Computed values

DFT-PBEsol run on ZnAlBO4 (space group I-4, no. 82) (remark: doubtful) finished: hole mass (harmonic mean over directions) = 6.689 m_e
BLYP run on LiBaAs (space group P63/mmc, no. 194) finished: hole mass (harmonic mean over directions) = 0.285 m_e